Computed values

According to r2SCAN, GaAl2B2N5 (space group Imm2, no. 44) (remark: without LO-TO splitting) has a highest Γ-point phonon frequency of 999 cm^-1.
According to SCAN, V6N (space group P-31m, no. 162) has a V/N of 12.3 Å³ per atom.
At the HSE06 level, Sc2Cu2Zn (space group Immm, no. 71) (remark: doubtful: it includes the strain energy of another functional's geometry) shows a ΔHf of -0.27 eV atom⁻¹.
At the GFN1-xTB (tight binding) level, Ga3AlP2As2 (space group P3m1, no. 156) (under uniaxial strain of +1.6% in the [1-100] direction) shows an E_strain of 1.609 meV per atom and a tension-positive uniaxial stress of 1.448 GPa.
At the r2SCAN level, Ru2CuAl (space group Pmmm) shows a ΔHf of -0.09 eV atom⁻¹.
According to PBEsol, Mn2OsSi (space group Pmmm, no. 47) (remark: doubtful) has a longest Os bond length in the first coordination shell of 2.511 Å.
At the HSE06 level, Cu2CdSnSe2Te2 (space group Fmm2) (remark: doubtful) shows a computed lowest direct band-gap energy E_dir of 0.528 eV.
At the PBEsol level, GaBNSb (space group Cm, no. 8) shows an electronic density of states near the Fermi level (within about 0.4 eV) of 0.159 states/eV per atom.
At the PBEsol level, Na3Sr3Zn3Bi2As (space group Imm2, no. 44) shows a V/N of 27.0 Å³ per atom.
According to LDA, Hg3SSeTe (space group Cm, no. 8) has a compression modulus of 55 GPa.
According to r2SCAN, PbNb2O6 (space group C2/m, no. 12) (under biaxial strain of -1.5% in the (001) plane) (remark: without LO-TO splitting) has a highest Γ-point phonon frequency of 836 cm^-1.
According to vdW-DF-C09, Ta3V (space group Cmcm, no. 63) has an electronic density of states near the Fermi level (within about 0.2 eV) of 1.418 states/eV per atom.
According to PBEsol, CdHg6S7 (space group R3m, no. 160) has a V/N of 25.3 Å³ per atom.
According to LDA, Cs3Tl2InO6 (space group C2/m, no. 12) has a V/N of 17.3 Å³ per atom.
According to HSE06, Mg4SnSe2Te3 (space group R3m) has a computed band-gap energy of 0.36 eV.
At the WC level, HgZn3S2Te2 (space group P3m1) shows a V/N of 24.7 Å³ per atom.
According to rVV10, ordered GaTe0.5Se0.5 (space group Pm, no. 6) has a mean interatomic distance between selenium and its 3 nearest neighbouring atoms of 2.542 Å and a mean interatomic distance between tellurium and its 3 nearest neighbouring atoms of 2.701 Å.
At the r²SCAN-L level, NiPtB2 (space group I-4m2) (at 4.5 GPa) shows an electronic density of states near the Fermi level (within about 0.2 eV) of 0.157 states/eV per atom and an average electron speed at the Fermi level of 5.740 10⁵ m/s.
According to mBJ, Ba2LuAgO4 (space group P4/mmm, no. 123) has a CBM effective mass of 1.31 m_e.
According to r2SCAN, orthorhombic LaYO3 (space group Pnma, no. 62) (under 6 GPa) has a computed lowest direct band-gap energy E_dir of 5.047 eV.
At the PBEsol level, Mg2Sn2Se3Te (space group Cm, no. 8) (under biaxial strain of -2% in the (100) plane) (remark: doubtful) shows a static dielectric constant κ of 69.1.
According to r2SCAN, Ir2MgAl (space group P4/mmm, no. 123) has a lowest optical phonon frequency at Γ (imaginary shown as negative) of 119.0 cm^-1.
According to PBEsol, SrCa2Ag (space group P4mm) has a compression modulus of 22 GPa.
At the r2SCAN level, Zr2CoIr3In2 (space group C222) (+2% biaxial strain in the (010) plane) shows a lowest optical phonon frequency at Γ (imaginary shown as negative) of 47.79 cm^-1.
According to PBEsol, RbNbO3 (space group R3m, no. 160) has a lowest optical phonon frequency at Γ (imaginary shown as negative) of 161.1 cm^-1, a mean high-frequency relative permittivity of 5.377, a n∞ (orientational average) of 2.319 and a birefringence Δn (ne − no) of -0.123.
According to LDA, Y2CuLiC (space group P4/mmm, no. 123) has an electronic density of states near the Fermi level (within about 0.4 eV) of 0.821 states/eV per atom.
According to vdW-DF2, W3Se4Te2 (space group P-3m1, no. 164) has a ΔHf of -0.04 eV atom⁻¹.
According to PBEsol, ordered TaSi0.5Ge1.5 (space group C2, no. 5) has a lowest optical phonon frequency at Γ (imaginary shown as negative) of 103.2 cm^-1, a λe-ph of 0.572 and an average distance an electron travels between collisions at 300 K of 5.533 nm.
At the LDA level, ZnGa2Se3Te (space group P1, no. 1) shows a V/N of 24.5 Å³ per atom.
At the PBEsol level, MoTaV2Ge2 (space group P4mm, no. 99) shows a ρ0λ along c of 13.55 10⁻¹⁶ Ω m².
At the PBEsol level, Heusler MnCo2Si (under biaxial strain of -0.5% in the (001) plane) shows an electronic density of states near the Fermi level (within about 0.2 eV) of 0.304 states/eV per atom, an average electron speed at the Fermi level of 5.081 10⁵ m/s, a spin polarization near the Fermi level of 97.86 %, a largest atomic spin magnetic moment of 2.907 Bohr magnetons, an E_strain of 0.513 meV per atom and an average in-plane normal stress (+ tensile, − compressive) of -1.581 GPa. Experiment gives unstrained MnCo2Si (Heusler, Fm-3m) an ordered moment of 3.57 μB (for Mn).
According to HSE06, CsPbCl3 (space group R-3c, no. 167) has a computed lowest direct band-gap energy E_dir of 3.131 eV.